r²SCAN+rVV10 gives Sc- and W-codoped o-HfO2 (Pca2₁), Sc at 12.5% and W at 6.25% of the cation sublattice (zero external stress, one special quasi-random Hf26Sc4W2O64 cell, domain-wall-free switching with interchange of the spacer and polar layers) (remark: this method missed its lab check; another path to the same state is lower; real films switch at far lower fields) an intrinsic coercive field for forward switching, from the steepest slope of the energy path of 11.5 MV/cm and a backward-switching intrinsic Ec, from the steepest gradient of the energy–polarization path of 14.4 MV/cm. DFT-r2SCAN gives strontium-doped Hf0.5Zr0.5O2 in the polar Pca2_1 phase, Sr on 3.12% of cation sites with compensating V_O on 1.56% of O sites (film orientation (001), biaxial strain +1%, one Zr16Hf15SrO63 SQS, switching path: uniform, polar ↔ spacer layer swap) (remark: the same calculation in r2SCAN+rVV10 missed its lab check; real films switch at far lower fields) an intrinsic coercive field for forward switching, from the steepest slope of the energy path of 18.0 MV/cm and a backward-switching intrinsic Ec, from the steepest gradient of the energy–polarization path of 11.7 MV/cm. DFT-PBEsol predicts that lutetium-doped Hf0.5Zr0.5O2 in the polar Pca2_1 phase, Lu on 6.25% of cation sites with compensating V_O on 1.56% of O sites (film orientation (001), biaxial strain +2%, one Hf15Zr15Lu2O63 SQS, switching path: uniform, polar ↔ spacer layer swap) (remark: the same calculation in r2SCAN+rVV10 missed its lab check; real films switch at far lower fields) has an intrinsic coercive field for forward switching, from the steepest slope of the energy path of 30.8 MV/cm and a backward-switching intrinsic Ec, from the steepest gradient of the energy–polarization path of 25.8 MV/cm. DFT-PBEsol predicts that silver-doped Hf0.5Zr0.5O2 in the polar Pca2_1 phase, Ag on 6.25% of cation sites with compensating V_O on 4.69% of O sites (zero stress, one Hf15Zr15Ag2O61 SQS supercell, coherent switching path through the t-phase) (remark: the same calculation in r2SCAN+rVV10 missed its lab check; the tetragonal structure is distorted; real films switch at far lower fields) has an intrinsic coercive field for forward switching, from the steepest slope of the energy path of 8.9 MV/cm and a backward-switching intrinsic Ec, from the steepest gradient of the energy–polarization path of 19.4 MV/cm. DFT-r2SCAN predicts that Mg/Zr co-substituted wurtzite AlN with cation-site fractions of 8.33% Mg and 8.33% Zr (uniform switching path through layered-hexagonal, (0001) film, ε_biax = -3%, one quasirandom Al40Mg4Zr4N48 cell) (remark: the same calculation in r2SCAN+rVV10 missed its lab check; real films switch at far lower fields) has an intrinsic coercive field for forward switching, from the steepest slope of the energy path of 44.1 MV/cm and a backward-switching intrinsic Ec, from the steepest gradient of the energy–polarization path of 43.5 MV/cm. DFT (LDA) predicts that oxygen-doped wurtzite AlN (6.25% of the anion sites) with 2.08% compensating cation vacancies ((0001) film at -1% biaxial strain, Al47N45O3 cell, uniform polarization reversal through the layered hexagonal structure) (remark: the same calculation in r2SCAN+rVV10 missed its lab check; real films switch at far lower fields) has an intrinsic coercive field for forward switching, from the steepest slope of the energy path of 41.6 MV/cm and a backward-switching intrinsic Ec, from the steepest gradient of the energy–polarization path of 41.6 MV/cm. DFT-PBEsol gives Mg/Ti co-substituted wurtzite AlN with cation-site fractions of 16.7% Mg and 16.7% Ti (uniform switching path through layered-hexagonal, (0001) film, ε_biax = -1%, one quasirandom Al32Mg8Ti8N48 cell) (remark: the same calculation in r2SCAN+rVV10 missed its lab check; real films switch at far lower fields) an intrinsic coercive field for forward switching, from the steepest slope of the energy path of 27.3 MV/cm and a backward-switching intrinsic Ec, from the steepest gradient of the energy–polarization path of 26.5 MV/cm. DFT-r2SCAN predicts that polar orthorhombic (Pca21) HfO2 with Sr on 6.25% of the cation sites and Ta on 12.5% of the cation sites (stress-free, one quasi-random Hf26Ta4Sr2O64 cell, uniform polarization reversal with the polar and spacer layers swapping roles) (remark: the same calculation in r2SCAN+rVV10 missed its lab check; real films switch at far lower fields) has an intrinsic coercive field for forward switching, from the steepest slope of the energy path of 10.1 MV/cm and a backward-switching intrinsic Ec, from the steepest gradient of the energy–polarization path of 14.5 MV/cm. DFT-r2SCAN gives In/Lu co-substituted wurtzite AlN with cation-site fractions of 4.17% In and 4.17% Lu (0 GPa, one Al44In2Lu2N48 quasirandom supercell, spatially uniform +P to −P switching through P6_3/mmc) (remark: the same calculation in r2SCAN+rVV10 missed its lab check; real films switch at far lower fields) an intrinsic coercive field for forward switching, from the steepest slope of the energy path of 31.6 MV/cm and a backward-switching intrinsic Ec, from the steepest gradient of the energy–polarization path of 31.1 MV/cm. DFT-r2SCAN gives polar orthorhombic ZrO2 (space group Pca2_1) with 6.25% of the cations replaced by Y and 3.12% of the anions replaced by H (zero stress, single Zr30Y2O62H2 SQS, homogeneous polarization switching via Pbcm, O ions crossing the cation planes) (remark: the same calculation in r2SCAN+rVV10 missed its lab check; real films switch at far lower fields) an intrinsic coercive field for forward switching, from the steepest slope of the energy path of 14.1 MV/cm and a backward-switching intrinsic Ec, from the steepest gradient of the energy–polarization path of 14.1 MV/cm. DFT-r2SCAN predicts that polar orthorhombic (Pca21) HfO2 with Sc on 12.5% of the cation sites and compensating vacancies on 3.12% of the O sites ((001) film at +2% biaxial strain, one quasi-random Hf28Sc4O62 cell, uniform polarization reversal with oxygen crossing the cation planes, through Pbcm) (remark: the same calculation in r2SCAN+rVV10 missed its lab check; includes an atom's hop to another site; real films switch at far lower fields) has an intrinsic coercive field for forward switching, from the steepest slope of the energy path of 16.8 MV/cm and a backward-switching intrinsic Ec, from the steepest gradient of the energy–polarization path of 18.1 MV/cm. DFT-r2SCAN gives lutetium-doped ZrO2 in the polar Pca2_1 phase, Lu on 6.25% of cation sites with compensating V_O on 1.56% of O sites ((111)-oriented film at +2% epitaxial strain, biaxial, one Zr30Lu2O63 special quasirandom structure, uniform switching through the t-phase) (remark: the same calculation in r2SCAN+rVV10 missed its lab check; the tetragonal structure is distorted; real films switch at far lower fields) an intrinsic coercive field for forward switching, from the steepest slope of the energy path of 5.8 MV/cm and a backward-switching intrinsic Ec, from the steepest gradient of the energy–polarization path of 4.6 MV/cm. DFT-PBEsol predicts that polar orthorhombic (Pca21) ZrO2 with Al on 6.25% of the cation sites and compensating vacancies on 1.56% of the O sites, with the dopants filling adjacent cation planes in turn, normal to the polar phase's c axis (stress-free, Zr30Al2O63 cell, uniform polarization reversal with oxygen crossing the cation planes, through Pbcm) (remark: the same calculation in r2SCAN+rVV10 missed its lab check; real films switch at far lower fields) has an intrinsic coercive field for forward switching, from the steepest slope of the energy path of 10.9 MV/cm and a backward-switching intrinsic Ec, from the steepest gradient of the energy–polarization path of 10.9 MV/cm. DFT (LDA) predicts that lutetium-doped HfO2 in the polar Pca2_1 phase, Lu on 6.25% of cation sites with compensating V_O on 1.56% of O sites ((111) film, +2% biaxial strain, Hf30Lu2O63 SQS cell, homogeneous polarization switching via Pbcm with O crossing the cation planes) (remark: the same calculation in r2SCAN+rVV10 missed its lab check; real films switch at far lower fields) has an intrinsic coercive field for forward switching, from the steepest slope of the energy path of 21.8 MV/cm and a backward-switching intrinsic Ec, from the steepest gradient of the energy–polarization path of 20.6 MV/cm. DFT-PBEsol predicts that polar orthorhombic Hf0.5Zr0.5O2 (space group Pca2_1) with 12.5% of the cations replaced by Ta and 6.25% of the anions replaced by N (zero external stress, one special quasi-random Hf14Zr14Ta4O60N4 cell, domain-wall-free switching with interchange of the spacer and polar layers) (remark: the same calculation in r2SCAN+rVV10 missed its lab check; another path to the same state is lower; real films switch at far lower fields) has an intrinsic coercive field for forward switching, from the steepest slope of the energy path of 14.5 MV/cm and a backward-switching intrinsic Ec, from the steepest gradient of the energy–polarization path of 10.1 MV/cm. DFT-PBEsol gives Mg/Ti co-substituted wurtzite GaN with cation-site fractions of 16.7% Mg and 16.7% Ti (uniform switching path through layered-hexagonal, (0001) film, ε_biax = +2%, one quasirandom Ga32Mg8Ti8N48 cell) (remark: the same calculation in r2SCAN+rVV10 missed its lab check; real films switch at far lower fields) an intrinsic coercive field for forward switching, from the steepest slope of the energy path of 19.9 MV/cm and a backward-switching intrinsic Ec, from the steepest gradient of the energy–polarization path of 20.1 MV/cm. DFT (LDA) predicts that barium-doped Hf0.5Zr0.5O2 in the polar Pca2_1 phase, Ba on 3.12% of cation sites with compensating V_O on 1.56% of O sites ((111) film, +2% biaxial strain, Zr16Hf15BaO63 SQS cell, homogeneous polarization switching via Pbcm with O crossing the cation planes) (remark: the same calculation in r2SCAN+rVV10 missed its lab check; real films switch at far lower fields) has an intrinsic coercive field for forward switching, from the steepest slope of the energy path of 17.6 MV/cm and a backward-switching intrinsic Ec, from the steepest gradient of the energy–polarization path of 16.5 MV/cm. DFT-PBEsol gives polar orthorhombic (Pca21) Hf0.5Zr0.5O2 with Zn on 3.12% of the cation sites and compensating vacancies on 1.56% of the O sites ((001) film at -2% biaxial strain, one quasi-random Zr16Hf15ZnO63 cell, uniform polarization reversal through the tetragonal structure) (remark: the same calculation in r2SCAN+rVV10 missed its lab check; real films switch at far lower fields) an intrinsic coercive field for forward switching, from the steepest slope of the energy path of 11.3 MV/cm and a backward-switching intrinsic Ec, from the steepest gradient of the energy–polarization path of 9.7 MV/cm. DFT-PBEsol gives Si- and Sn-codoped o-ZrO2 (Pca2₁), Si at 3.12% and Sn at 3.12% of the cation sublattice (zero stress, one Zr30SiSnO64 SQS supercell, coherent switching path through the t-phase) (remark: the same calculation in r2SCAN+rVV10 missed its lab check; real films switch at far lower fields) an intrinsic coercive field for forward switching, from the steepest slope of the energy path of 7.1 MV/cm and a backward-switching intrinsic Ec, from the steepest gradient of the energy–polarization path of 6.4 MV/cm. DFT-PBEsol gives wurtzite AlN doped with Hf (6.25% of cation sites), charge-compensated by cation vacancies (2.08% of cation sites) (uniform switching path through layered-hexagonal, (0001) film, ε_biax = -1%, one quasirandom Al44Hf3N48 cell) (remark: the same calculation in r2SCAN+rVV10 missed its lab check; real films switch at far lower fields) an intrinsic coercive field for forward switching, from the steepest slope of the energy path of 31.4 MV/cm and a backward-switching intrinsic Ec, from the steepest gradient of the energy–polarization path of 31.4 MV/cm. r²SCAN+rVV10 gives Ga/Y co-substituted wurtzite AlN with cation-site fractions of 4.17% Ga and 4.17% Y (0 GPa, one Al44Ga2Y2N48 quasirandom supercell, spatially uniform +P to −P switching through P6_3/mmc) (remark: this method missed its lab check; real films switch at far lower fields) an intrinsic coercive field for forward switching, from the steepest slope of the energy path of 31.8 MV/cm and a backward-switching intrinsic Ec, from the steepest gradient of the energy–polarization path of 31.8 MV/cm. DFT-PBEsol predicts that Zn/Hf co-substituted wurtzite Al0.75Sc0.25N with cation-site fractions of 4.17% Zn and 4.17% Hf (0 GPa, one Al32Sc12Hf2Zn2N48 quasirandom supercell, spatially uniform +P to −P switching through P6_3/mmc) (remark: the same calculation in r2SCAN+rVV10 missed its lab check; real films switch at far lower fields) has an intrinsic coercive field for forward switching, from the steepest slope of the energy path of 10.3 MV/cm and a backward-switching intrinsic Ec, from the steepest gradient of the energy–polarization path of 9.9 MV/cm. DFT (LDA) gives polar orthorhombic (Pca21) ZrO2 with Ba on 6.25% of the cation sites and W on 6.25% of the cation sites (stress-free, one quasi-random Zr28Ba2W2O64 cell, uniform polarization reversal with the polar and spacer layers swapping roles) (remark: the same calculation in r2SCAN+rVV10 missed its lab check; real films switch at far lower fields) an intrinsic coercive field for forward switching, from the steepest slope of the energy path of 7.3 MV/cm and a backward-switching intrinsic Ec, from the steepest gradient of the energy–polarization path of 9.1 MV/cm. DFT (LDA) predicts that polar orthorhombic Hf0.5Zr0.5O2 (space group Pca2_1) with 6.25% of the cations replaced by Sc and 3.12% of the anions replaced by H (zero stress, single Hf15Zr15Sc2O62H2 SQS, homogeneous polarization switching via Pbcm, O ions crossing the cation planes) (remark: the same calculation in r2SCAN+rVV10 missed its lab check; real films switch at far lower fields) has an intrinsic coercive field for forward switching, from the steepest slope of the energy path of 15.7 MV/cm and a backward-switching intrinsic Ec, from the steepest gradient of the energy–polarization path of 15.6 MV/cm.